{"formula": "InGaZnO₄ in the amorphous phase", "case": "O atom (bonded to 2 In and 2 Zn; 2.75 Å from the defect) at an O vacancy holding one H (charge +1; as H on metal; the missing O was bonded to 1 In, 2 Ga and 1 Zn; nearest metals Zn at 2.0 Å, Ga at 2.2 Å, In at 2.3 Å, Zn at 3.3 Å and Ga at 3.4 Å)", "xc": "LAK on r2SCAN geometries", "remark": "such values missed their lab check; a learned potential made the glass; includes a lasting rearrangement of the glass", "nuclear quadrupole coupling constant C_Q of ¹⁷O [MHz]": -2.43}